Σ57 (445)[1-10] symmetric tilt grain boundary in CsCl-type IrAl by DFT (PBEsol) (remark: not checked against measurements) → work of separation of the interface 3.57 J/m²
CsCl-type RhAl(110)/8 N atoms per nm²/CsCl-type RhAl(110) junction, from bottom to top, no twist between close-packed directions by DFT (PBEsol) (remark: the same calculation in r2SCAN missed its lab check; an idealized interface) → W_sep at the weakest cut 2.83 J/m²
Σ3 (112)[1-10] symmetric tilt grain boundary in diamond-cubic Ge by r2SCAN meta-GGA (remark: not checked against measurements) → work of separation of the interface 2.02 J/m²
Σ11 (113)[1-10] symmetric tilt grain boundary in fluorite NiSi2 by r2SCAN meta-GGA (remark: not checked against measurements) → work of separation of the interface 2.15 J/m²